Computed values

Formula, Space group, Case, Functional, Remark, Result
monoclinic hafnium oxide(001) slab, -, 10.5-Å-thick slab, DFT (r2SCAN), -, average nearest-neighbor distance ⟨d_NN⟩ 1.995 Å; extent of the slab's atomic coordinates along the surface normal 9.895 Å; minimum atomic pair distance r_min 1.964 Å
rhombohedral bismuth ferrite, -, -, DFT (r2SCAN), not the ground state; doubtful: it includes the strain energy of another functional's geometry, formation energy from the elements -1.4 eV atom⁻¹
Cs2O6Rb2SeW, P3, -, DFT (LDA), -, formation energy from the elements -1.9 eV atom⁻¹
yttrium orthoaluminate(11-20) slab, R-3c, 10.6-Å-thick slab, DFT (PBE), -, average nearest-neighbor distance ⟨d_NN⟩ 1.950 Å; extent of the slab's atomic coordinates along the surface normal 9.861 Å; minimum atomic pair distance r_min 1.829 Å